Computed values

As measured, GaSe (phase not stated) has a band gap of 2.13 eV. According to rev-vdW-DF2, GaSe in Fm-3m has a computed band gap of 0.00 eV. According to GW (G0W0@r2SCAN), Ba2LaO6Ru in R-3, rhombohedral (-0.75% (0001) biaxial strain) (remark: not the ground state) has a computed band gap of 1.87 eV. According to DFT-PBEsol, the calcium ruthenium hydride Ca$_{2}$RuH$_{6}$ in No. 225 has a computed band gap of 2.38 eV. At the M05-2X level, the sodium silver chloride NaAgCl$_{2}$ in No. 115 shows a computed band gap of 6.66 eV. At the DFT (r2SCAN) level, Ge$_{4}$Si$_{3}$C in No. 6 shows a computed band gap of 0.00 eV. At the HISS level, the iridium indium oxide IrInO$_{4}$ in No. 14 (remark: doubtful) shows a computed band gap of 1.28 eV. According to r2SCAN+rVV10, the lithium lead iridium hydride LiPbIrH$_{6}$ in No. 216 has a computed band gap of 2.07 eV. According to hybrid DFT (HSE06), Rb$_{5}$AuO$_{2}$Te in No. 123 has a computed band gap of 2.35 eV. At the PBEsol+DMFT level, the chromium nitride Cr$_{3}$N in No. 182 ((0001) biaxial strain, ε = -3%) shows a computed band gap of 0.00 eV. Experimentally, unstrained Ru2Ge3 (tetragonal (high-temperature), P-4c2) has a band gap of 0.34 eV (high-temperature phase, from resistivity, resistivity vs temperature). At the hybrid DFT (HSE06) level, Ru2Ge3 in P-4c2 (+3% biaxial strain in the (001) plane, other dimensions held) shows a computed band gap of 0.67 eV. At the hybrid DFT (HSE06) level, fluorite-type CoSi$_{2}$ in No. 225 (uniaxial [111] strain of -2%) shows a computed band gap of 0.00 eV. At the DFT-PBEsol level, the Ni-Cu compound NiCu$_{7}$ in No. 225 shows a computed band gap of 0.00 eV.